Simulation summary

Formula  Symmetry  Functional  Bulk modulus [GPa]
MnGaAlTe₄  No. 31  r2SCAN+rVV10  31
Y₂SbS₃  No. 164  r2SCAN+rVV10  30